## GaInZnO4 (space group R3m), lithium interstitial (Li_i)
DD-RSH-CAM results
distance from the Li atom to its nearest neighbour, O (charge +1): 1.94 Å

## cubic Sc2O3 (space group Ia-3), lithium interstitial (Li_i)
DD-RSH-CAM results
remark: this charge state isn't settled
distance from the Li atom to its nearest neighbour, O (charge -1): 2.01 Å
distance from the Li atom to its nearest neighbour, O (charge -2): 1.93 Å
distance from the Li atom to its nearest neighbour, O (charge -3): 1.89 Å

## sinoite (Si2ON2), lithium interstitial (Li_i)
r²SCAN results
remark: this charge state isn't settled
distance from the Li atom to its nearest neighbour, O (charge -1): 1.78 Å
distance from the Li atom to its nearest neighbour, O (charge -3): 1.82 Å

## tetragonal ZrO2, lithium-on-zirconium substitution (LiZr)
DD-RSH-CAM results
distance from the Li atom to its nearest neighbour, O (charge +2): 1.84 Å
displacement of the Li atom from the lattice site (charge +2): 0.78 Å
distance from the Li atom to its nearest neighbour, O (charge -1): 2.00 Å
displacement of the Li atom from the lattice site (charge -1): 0.35 Å
distance from the Li atom to its nearest neighbour, O (charge -3): 2.13 Å
displacement of the Li atom from the lattice site (charge -3): 0.02 Å

## B-Ta2O5, lithium interstitial (Li_i)
HSE results
distance from the Li atom to its nearest neighbour, O (charge +1): 1.94 Å
distance from the Li atom to its nearest neighbour, O (charge 0): 1.93 Å

## α-quartz SiO2, lithium interstitial (Li_i)
DD-RSH-CAM results
distance from the Li atom to its nearest neighbour, O (charge +1): 1.94 Å
distance from the Li atom to its nearest neighbour, O (charge 0): 1.80 Å

## alpha-TeO2 (space group P4_12_12), lithium interstitial (Li_i)
DD-RSH-CAM results
remark: this charge state isn't settled
distance from the Li atom to its nearest neighbour, O (charge -1): 1.91 Å

## alpha-Ga2O3 (space group R-3c), lithium interstitial (Li_i)
DD-RSH-CAM results
distance from the Li atom to its nearest neighbour, O (charge +1): 1.99 Å

## rutile SnO2 (space group P42/mnm), interstitial Li
DD-RSH-CAM results
distance from the Li atom to its nearest neighbour, O (charge +1): 1.84 Å

## wurtzite ZnO (space group P6_3mc), lithium interstitial (Li_i)
DD-RSH-CAM results
distance from the Li atom to its nearest neighbour, O (charge +1): 1.90 Å

## monoclinic HfO2 (space group P21/c), Li on Hf's site
HSE results
distance from the Li atom to its nearest neighbour, O (charge -3): 1.93 Å
displacement of the Li atom from the lattice site (charge -3): 0.24 Å

## α-SnO, lithium-on-tin substitution (LiSn)
DD-RSH-CAM results
distance from the Li atom to its nearest neighbour, O (charge -1): 2.01 Å
displacement of the Li atom from the lattice site (charge -1): 0.71 Å

## ZrSiO4 (space group I41/amd), interstitial Li
HSE results
distance from the Li atom to its nearest neighbour, O (charge +1): 1.82 Å
distance from the Li atom to its nearest neighbour, O (charge 0): 1.84 Å

## cuprite Cu2O, lithium-on-copper substitution (LiCu)
HSE results
distance from the Li atom to its nearest neighbour, O (charge 0): 1.79 Å
displacement of the Li atom from the lattice site (charge 0): 0.01 Å